Q: What does r²SCAN give for Ca2AgGa6 (C2/m)?
A: The C11 is 97.1 GPa, the C12 is 29.6 GPa, the C13 is 46.6 GPa, the C22 is 101 GPa, the C23 is 50.8 GPa and the C33 is 96.6 GPa.

Q: What does r2SCAN+rVV10 give for RaMnS2 (Cmcm)?
A: The effective mass of holes in the c direction is 0.97 m₀, the hole mass along the a-axis is 16 m₀ and the effective mass of holes in the b direction is 16 m₀.

Task: estimate the r2SCAN shifted to the HSE06 gap + SOC result for Cs3LaBi2S6 (C2/m).
Answer: refractive index along c* at a wavelength of 589 nm 2.71, refractive index along the b axis at 589 nm 3.01 and index of refraction for a-polarized light (589 nm) 3.01

Q: What does r²SCAN give for Y3FeSi3 (C2/m)?
A: The 4d-projected electron count per Y site in the occupied bands is 2.2, the band center ε_4d − E_F of occupied Y states is -2.10 eV, the 3d-projected electron count per Fe site in the occupied bands is 6.8, the band center ε_3d − E_F of occupied Fe states is -2.38 eV, the 3p-projected electron count per Si site in the occupied bands is 3.1 and the band center ε_3p − E_F of occupied Si states is -2.76 eV.